[DFT-r2SCAN] ZrCuAl (space group P-6m2): lattice parameter a = 4.220 Å, c-axis length = 6.557 Å, volumetric mass density = 5.971 g/cc, mean nearest-neighbor separation = 2.588 Å, separation of the closest pair of atoms = 2.453 Å